Calculated properties

Compound & Space group & System & Functional & Remark & Result \\
\hline
gaseous GeCl3(O2CH) & - & name: trichloro(formato)germane & binary-encounter-Bethe (BEB) theory on G0W0 levels//ωB97X-D3(BJ) & not checked against measurements & electron-impact ionisation rate coefficient for Maxwellian electrons at kT = 2 eV 2e-16 m³/s; electron-impact ionisation rate coefficient for Maxwellian electrons at kT = 3 eV 2.2e-15 m³/s; electron-impact ionisation rate coefficient for Maxwellian electrons at kT = 5 eV 1.8e-14 m³/s; electron-impact ionisation rate coefficient for Maxwellian electrons at kT = 10 eV 1.1e-13 m³/s \\
Si-doped wurtzite Zn$_{0.67}$Mg$_{0.33}$O with Si on 4.17% of cation sites and charge-compensating vacancies on 4.17% of cation sites & - & fully relaxed, single Zn$_{28}$Mg$_{16}$Si$_2$O$_{48}$ SQS, single domain & LDA & not checked against measurements & stiffness coefficient C11 190 GPa; stiffness coefficient C12 111 GPa; stiffness coefficient C13 95 GPa; stiffness coefficient C33 167 GPa; stiffness coefficient C44 40 GPa \\
cubic zinc selenide & - & defect pair of a substitutional chlorine impurity at the selenium site and hydrogen at an interstitial site (Cl$_\text{Se}$–H$_\text{i}$), charge 0, atom: Se with 4 Zn at 2.44 to 2.47 Å, 4.0 Å from the defect & r2SCAN & - & ground-state partial charge on selenium from Bader analysis -0.80 e; defect-induced change in the Bader charge on selenium 0.00 e \\
adsorbed O atom on O-precovered Ir(211), precoverage 5.5 × 10¹⁴ cm⁻² & - & surface cell area 1.82 nm² & rev-vdW-DF2 & this method missed its lab check on clean surfaces; the search may have missed a lower arrangement of the layer; the clean surface's cell may differ in width & change in adsorption energy relative to the clean surface (positive = weaker binding) 1.03 eV \\
reaction AlCpCl* → Al(Cp)* + Cl* on Al-terminated Ni2Al3(10-11) & - & - & harmonic transition-state theory on rev-vdW-DF2 & this method missed its lab check on barriers; the saddle has no imaginary mode on a rigid slab; the saddle is mainly another motion than the bond's breaking & lg(k$_{fwd}$/s⁻¹) at 200 °C 11.2; lg(k$_{fwd}$/s⁻¹) at 300 °C 11.7; lg(k$_{fwd}$/s⁻¹) at 400 °C 12.1; 300 °C reverse rate constant per site at unit coverages, log10(k/s⁻¹) 8.9 \\
surface reaction HCOOH* → COOH* + H* over Ru(0001) at a chd coverage of 1.3 per nm² & - & 1.59 nm² cell, chd: 1,3-cyclohexadiene & harmonic transition-state theory on optB88-vdW//rev-vdW-DF2 & the same calculation in rev-vdW-DF2 missed its lab check on clean surfaces' barriers; the search may have missed a lower arrangement of the layer; any barrier to entering the layer is left out & log10 of the reactive sticking probability at 300 °C, assuming no blocking by the layer 0.0 \\
SiH(CH$_3$)$_3$* → SiH(CH$_3$)$_2$* + CH$_3$* step on acac-precovered Mo(110) (2.3 acac nm⁻²) & - & 1.75 nm² cell, acac: acetylacetonate & harmonic transition-state theory on RPBE//rev-vdW-DF2 & the layer has a lower arrangement that the search missed; only an estimate, as no saddle converged; may be too fast, as any rise to the separated fragments isn't counted; further bonds break past the saddle; the reactant is unbound in this method, so this means little & lg(k$_{fwd}$/s⁻¹) at 200 °C -13.4; lg(k$_{fwd}$/s⁻¹) at 300 °C -9.2; lg(k$_{fwd}$/s⁻¹) at 400 °C -6.3 \\
monoclinic ZrO2 & P21/c & Al on Zr's site next to Ga on Zr's site, charge -1, spin 1/2, about C1 symmetry, nucleus: Zr with 7 O at 2.03 to 2.29 Å, 2.23 Å from the atom with the most spin & HSE06 & this charge is never the stable one & e²qQ/h (⁹¹Zr) 36.4 MHz; η$_Q$ 0.36; N↑ − N↓ in the atom's Voronoi cell -0.008 electrons; l = 0 projected spin population in the atom's PAW sphere -0.002 electrons; atomic d spin population ρ$_d$ (PAW sphere) -0.007 electrons \\
wurtzite GaN & P63mc & Ca on Ga's site next to S on N's site, net spin 1 μB at charge +1 and 0 μB at charge 0 & HSE06 & the carrier changes its orbital on the way; such barriers missed their lab check, and real ones can be far lower & classical electron-capture energy barrier from the crossing of the configuration-coordinate curves, initial charge +1 1.96 eV; Marcus activation energy for hole capture by the defect in charge state 0 0.03 eV \\
monoclinic hafnium oxide & - & defect pair of a substitutional barium impurity at the hafnium site and an oxygen vacancy (Ba$_\text{Hf}$–V$_\text{O}$), O site in a shell of 3 Hf, mean radius 2.08 Å, charge states -2 and -3 with net moments of 0 μB and 1 μB respectively & r2SCAN & a lower electronic state was found; one charge would lose its carrier to a band; from an extrapolated curve; such values missed their lab check & structural relaxation energy of the q = -3 state from the atomic positions of the q = -2 state 0.67 eV; mean number of phonons emitted (Huang–Rhys factor) on relaxing in charge state -3 from the charge -2 geometry 17 \\
α-cristobalite SiO2(101) with 2.4 OSiMe3 and 2.4 OH per nm² & - & Ta atom (bonded to 5 F, and to O of the surface) of intact adsorbed TaF5, coverage 0.61 per nm² & r2SCAN on r2SCAN+rVV10 geometries & one of several forms of this termination; less sure, as electrons probably drifted into a level that the hole pulls down & Bader charge of Ta with the core hole (hole charge included) 3.08 e; Bader electron gain ΔN of the adsorbate in response to core ionization (overestimates the transferred charge) 0.32 \\
film of HfO$_2$ on nitrided-SiO$_2$/Si(001) & - & Hf atom (bonded to 6 O at 1.93 to 2.24 Å; 1.3 Å into the amorphous HfO2 from the SiO2/HfO2 interface nearest the channel's lower face) in a stack & HSE06 ΔSCF & atoms' shifts narrowly missed their lab check; one small model of the interface; a final state kept from drawing electrons into an empty level; the frozen core made Hf's shifts 21% too large in test molecules & Hf 4f BE shift (reference: mean peak position inside the amorphous HfO$_2$ film) 0.03 eV \\